DFT results

According to ωB97M-V/C-PCM//B3LYP-D4, the Sn-O hydrolysis step in acidic wet etching of SnO2 (modeled by the SnF3-OSn(OH)3 cluster) with aqueous H3O⁺ (3 further explicit waters, etchant at 1 mol/L, hydrolysis) (remark: this method missed its lab check; the metal has fewer neighbors than in many solids, so may react far more easily than its film; the metal may hold too few waters; ωB97M-V's barriers on metals are below measured ones; forms with a further bridge, which can be much lower, were left out) has a Gibbs free energy of activation ΔG‡ at 25 °C for the greatest climb from the reactants or any previously reached minimum of 73.0 kJ/mol and a log10 of the per-bond transition state theory rate in s⁻¹ at 25 °C in 1 M etchant of 0.0.

At the ωB97M-V/C-PCM//B3LYP-D4 level, the aqueous-phase Si–O bond cleavage of Si(NH2)3–OSiH3 (silicon oxynitride cluster) by HF2⁻ in the presence of NH4⁺ (3 further explicit waters, etchant at 1 mol/L, its parts already together, associative path) (remark: this method missed its lab check; the change with temperature is unreliable; probably overstates the barrier, as another protonated group would leave first) shows a log10 of the reaction rate per bond in 1/s from the Eyring equation at 80 °C with the preassociated etchant complex at 1 M of -0.9.

According to DFT-r2SCAN, polar orthorhombic (Pca21) ZrO2 with Ho on 6.25% of the cation sites and compensating vacancies on 1.56% of the O sites (stress-free, one quasi-random Zr30Ho2O63 cell, uniform polarization reversal with the polar and spacer layers swapping roles) (remark: not checked against measurements) has a switching barrier E_b of 32.5 meV per formula unit, an energy of the polarization-reversed state with respect to the starting state, for a fixed dopant arrangement of 15.2 meV per formula unit and a switched charge density along c divided by two (P_s) of 45.7 μC/cm².

At the rev-vdW-DF2 level, Au4 cluster adsorbed on monolayer MoSe2 (unreacted with the surface) (remark: the same calculation in r2SCAN+rVV10 missed its lab check; the flat form isn't level) shows a total energy difference, heaped or upright configuration minus flat-lying configuration of -0.86 eV.